## pristine TiN(100), reaction [C4H10O3P]* + Mo(PhEt)2 → [C4H10O3P]Mo(PhEt)* + PhEt (Mo(PhEt)2 = bis(ethylbenzene)molybdenum) at a full inhibitor layer of butylphosphonic acid (bound by BuPO3H2 → PC4H10O3* + ½ H2; 5.6 per nm²), less one molecule per cell,, 1.78 nm² supercell, gas pressure 10 Pa
transition-state theory on optB88-vdW//r2SCAN+rVV10 results
remark: not checked against measurements; from a constrained structure, not a true saddle; its electronic state is in doubt; with estimated vibrations
log10(k/s⁻¹) from the adsorbed state at 250 °C: -39.0

## amorphous HfO₂ with 6.7 OH/nm², reaction O-[C4H12NSi]* + HfI4 → O-HfI3* + [C4H12NSi]I at a full inhibitor layer of bis(dimethylamino)dimethylsilane (bound by SiMe2(NMe2)2 + H* → SiC4H12N* + C2H7N; 1.7 per nm²), less one molecule per cell,, 1.19 nm² supercell, gas pressure 10 Pa
transition-state theory on rev-vdW-DF2//r2SCAN+rVV10 results
remark: not checked against measurements; one patch of a glass that a learned potential made; with estimated vibrations
log10(k/s⁻¹) from the adsorbed state at 250 °C: -0.5

## amorphous SiO₂ with 4.1 OH/nm², reaction O-[C3H9Si]* + Hf(MeCp)2Me2 → O-Hf(MeCp)2Me* + [C3H9Si]Me (Hf(MeCp)2Me2 = dimethylbis(methylcyclopentadienyl)hafnium) at a full inhibitor layer of (dimethylamino)trimethylsilane (bound by SiMe3(NMe2) + H* → SiC3H9* + C2H7N; 2.8 per nm²), 1.45 nm² supercell, gas pressure 10 Pa
transition-state theory on optB88-vdW//r2SCAN+rVV10 results
remark: not checked against measurements; a higher saddle may lie on the way; one patch of a glass that a learned potential made; the slab has a lower form; with estimated vibrations
log10(k/s⁻¹) from the adsorbed state at 250 °C: -17.6

## a-Si₃N₄ slab terminated by NH₂ (4.3 nm⁻²) and NH (4.3 nm⁻²), reaction benzotriazole → C6H4N3* + H* (by N-H scission, opening one of the surface's Si-N bonds), 1.16 nm² supercell, gas pressure 10 Pa
transition-state theory on ωB97M-V//r2SCAN+rVV10 results
remark: r2SCAN+rVV10 missed its lab check on sticking probabilities; its edge-sharing tetrahedra may be unusually reactive; one patch of a glass that a learned potential made; the slab has a lower form; with estimated vibrations
log10(k/s⁻¹) from the adsorbed state at 250 °C: 7.8

## clean Cu(111), reaction Hacac → C5H7O2* + H* (by C-H scission; Hacac = acetylacetone (enol)), 0.88 nm² supercell, gas pressure 10 Pa
transition-state theory on rev-vdW-DF2//r2SCAN+rVV10 results
remark: this method missed its lab check on sticking probabilities
log10(k/s⁻¹) from the adsorbed state at 250 °C: 2.4

## amorphous Al₂O₃ with 7.2 OH/nm², reaction [C6H5N]H* + AlMe3 → [C6H5N]AlMe2* + CH4 (AlMe3 = trimethylaluminium) at a full inhibitor layer of aniline (bound by aniline + OH* → C6H6N* + H2O; 4.5 per nm²), 1.11 nm² supercell, gas pressure 10 Pa
transition-state theory on ωB97M-V//r2SCAN+rVV10 results
remark: not checked against measurements; one patch of a glass that a learned potential made; the slab has a lower form; with estimated vibrations
log10(k/s⁻¹) from the adsorbed state at 250 °C: -6.0

## clean W(110), reaction HfCp(NMe2)3 → Hf(C5H5)(NMe2)2* + NMe2* (HfCp(NMe2)3 = (cyclopentadienyl)tris(dimethylamido)hafnium) at a full inhibitor layer of iodoethane (bound by EtI → C2H4* + I* + ½ H2; 2.7 per nm²), 1.48 nm² supercell, gas pressure 10 Pa
transition-state theory on optB88-vdW//r2SCAN+rVV10 results
remark: not checked against measurements; the inhibitors move aside, over an unknown barrier; with estimated vibrations
log10(k/s⁻¹) from the adsorbed state at 250 °C: -11.5

## amorphous TiO₂ with 4.1 OH/nm², reaction O-H* + Hf(NMe2)4 → O-Hf(NMe2)3* + HNMe2 (Hf(NMe2)4 = tetrakis(dimethylamido)hafnium) at a full inhibitor layer of butylphosphonic acid (bound by BuPO3H2 + OH* → PC4H10O3* + H2O; 3.4 per nm²), less one molecule per cell,, 1.46 nm² supercell, gas pressure 10 Pa
transition-state theory on HSE06-D3(BJ)//r2SCAN+rVV10 results
remark: not checked against measurements; an unconfirmed saddle; one patch of a glass that a learned potential made; the reference layer relaxed to a lower form; with estimated vibrations
log10(k/s⁻¹) from the adsorbed state at 250 °C: 3.9

## clean Mo(110), reaction HfCp(OMe)3 → Hf(C5H5)(OMe)2* + OMe* (HfCp(OMe)3 = (cyclopentadienyl)trimethoxohafnium), 1.12 nm² supercell, gas pressure 10 Pa
transition-state theory on rev-vdW-DF2//r2SCAN+rVV10 results
remark: this method missed its lab check on sticking probabilities; with estimated vibrations
log10(k/s⁻¹) from the adsorbed state at 250 °C: 8.9

## bare Ru(0001), reaction [C5H14NSi]* + AlMe3 → Me* + [C5H14NSi]AlMe2* (AlMe3 = trimethylaluminium) at a full inhibitor layer of (dimethylamino)trimethylsilane (bound by SiMe3(NMe2) → SiC5H14N* + ½ H2; 1.9 per nm²), 1.57 nm² cell, gas at 10 Pa
transition-state theory on rev-vdW-DF2//r2SCAN+rVV10 results
remark: not checked against measurements; an unconfirmed saddle; with estimated vibrations
log10(k/s⁻¹) from the adsorbed state at 250 °C: -0.8

## amorphous Ta₂O₅ with 4.7 OH/nm², reaction O-H* + MoO2Cl2 → O-MoOCl2(OH)*, 1.27 nm² supercell, gas pressure 10 Pa
transition-state theory on ωB97M-V//r2SCAN+rVV10 results
remark: r2SCAN+rVV10 missed its lab check on sticking probabilities; a lower path may exist; a proton moves first, over the path's highest saddle; includes a surface proton's move; one patch of a glass that a learned potential made; other bonds change too; the slab has a lower form
log10(k/s⁻¹) from the adsorbed state at 250 °C: 11.1

## disordered RuO2 layer on Ru(0001), with 3.8 OH per nm² (a model of ruthenium's native oxide), reaction O-[C3H9Si]* + MoCl5 → O-MoCl4* + [C3H9Si]Cl at a full inhibitor layer of (dimethylamino)trimethylsilane (bound by SiMe3(NMe2) + H* → SiC3H9* + C2H7N; 2.5 per nm²), less one molecule per cell,, 1.57 nm² cell, gas at 10 Pa
transition-state theory on optB88-vdW//r2SCAN+rVV10 results
remark: not checked against measurements; a surface atom is drawn up, over an unknown barrier; an unconfirmed saddle; its electronic state is in doubt; one patch of a glass that a learned potential made; other bonds change too; with estimated vibrations
log10(k/s⁻¹) from the adsorbed state at 400 °C: -5.0